DFT results

When In2GaAlP4 (Pmm2) is calculated with ωB97X, the calculated band gap is 6.53 eV. In the lab, Al0.25Ga0.25In0.5P (alloy, F-43m) shows a band gap of 2.25 eV (disordered alloy, at direct-indirect crossover composition). When ZrSnNi$_{4}$ intermetallic (F-43m, no. 216) (at p = 2.5 GPa) is calculated with HSE12s, the lowest optical phonon at the zone centre (negative if imaginary) is -85.30 cm⁻¹. When Hg$_{2}$S$_{3}$Te$_{3}$Zn$_{4}$ (P3m1, no. 156) is calculated with SG4, the shear modulus (Hill average) is 17.16 GPa, the Young's modulus (Hill average) is 46.60 GPa, the elastic constant C11 is 78.07 GPa, the elastic constant C12 is 42.93 GPa, the elastic constant C13 is 36.92 GPa and the elastic constant C33 is 103.2 GPa. We ran HISS+SOC on HfNbC (hafnium niobium carbide) (R3m, no. 160) (at the lattice parameters of TiNbC) and found that its density of states within about 0.2 eV of the Fermi level is 0.480 states/eV per atom and its mean Fermi velocity is 5.177 10⁵ m/s. When Sn$_{2}$HfTe$_{6}$ (tin hafnium telluride) (C2/m, no. 12) (at the lattice parameters of Sn$_{2}$TiTe$_{6}$) is calculated with r²SCAN+rVV10, the lowest optical phonon at the zone centre (negative if imaginary) is 23.92 cm⁻¹. When VW intermetallic (Cmmm, no. 65) is calculated with r2SCAN, the density of states within about 0.4 eV of the Fermi level is 0.911 states/eV per atom and the highest zone-centre vibration of the computed cell is 312.9 cm⁻¹. When kesterite CZGS (+1.5% equibiaxial strain in (110)) is calculated with MACE-MPA-0+D3(BJ) (machine-learned potential) (remark: without LO-TO splitting), the top optical phonon is 351 cm-1. When O$_{8}$SiTiZr$_{2}$ (C222, no. 21) is calculated with PET-OMAD-S (machine-learned potential) (remark: without LO-TO splitting), the top optical phonon is 856 cm-1. When Pd$_{2}$AgZn intermetallic (P4/mmm, no. 123) is calculated with PBEsol, the bulk modulus is 159 GPa. When Zr2PtS4Se2 (P3m1) is calculated with rVV10, the lowest optical phonon at the zone centre (negative if imaginary) is 23.75 cm⁻¹. We ran r2SCAN on MgRuCuSi (magnesium ruthenium copper silicide) (F-43m, no. 216) and found that its electron-phonon coupling constant λ is 0.483 and its electrons' mean free path at 300 K is 6.358 nm. When K$_{4}$AuCl$_{3}$ (potassium gold chloride) (Pm-3m, no. 221) is calculated with N12-SX, the volume is 33.3 Å³/atom.